Calculated properties

HfGeO4 (Cmmm), +5.4% shear strain between [001] and [100]
functional: BLYP
remark: without LO-TO splitting
ω_max(Γ): 759 1/cm

GaSbN2 (#156), under 0.5 GPa pressure
functional: GGA-PBE
mass per unit volume: 5.480 g/cm³
⟨d_NN⟩: 2.033 Å
mean bond length between the Sb site and its 4 nearest neighbours: 2.440 Å

Cd2SSe (#160)
functional: GGA-PBEsol
mean atomic volume: 26.5 Å³ per atom

ScIn3N4 (#8), +0.8% biaxial strain parallel to (001)
functional: GGA-PBEsol
longest Sc bond length in the first coordination shell: 2.108 Å
out-of-plane strain normal to (001): -0.819 %

SrO (P4/nmm)
functional: MS2
calculated VBM–CBM gap: 3.64 eV
experiment: SrO (Fm-3m): band gap = 5.8 eV

RuNi2Al6 (#164)
functional: LDA
compression modulus: 125 GPa

MoSeTe (P63mc)
functional: GW (G0W0 from LDA)
remark: doubtful
calculated direct gap E_g,dir: 1.381 eV

Ta3Al5 (Pmmm)
functional: r²SCAN
DOS within ~0.2 eV of E_F: 0.453 states/eV per atom

AsNbO4 (Pmn21), +2.4% uniaxial strain along [001], other dimensions held
functional: PBE+D3(BJ)
⟨d_NN⟩: 1.854 Å
shortest center-to-vertex distance in the O coordination polyhedron: 1.758 Å
longest O bond length in the first coordination shell: 2.055 Å

GaAs (#225), in the unit cell of InAs
functional: GGA-PBEsol
⟨d_NN⟩: 2.827 Å
mean bond length between the Ga site and its 6 nearest neighbours: 2.827 Å

TaTiRu2Rh2Co2 (Pmmm), +2.4% biaxial strain in the (001) plane
functional: GGA-PBE
DOS within ~0.2 eV of E_F: 1.047 states/eV per atom

HfSSe (R3m), -1.2% uniaxial strain along [1-100]
functional: r2SCAN+D3(BJ)
a: 3.552 Å
unit-cell edge length c: 19.09 Å
mass per unit volume: 6.860 g/cm³
⟨d_NN⟩: 2.585 Å
shortest center-to-vertex distance in the Hf coordination polyhedron: 2.541 Å
longest Hf bond length in the first coordination shell: 2.683 Å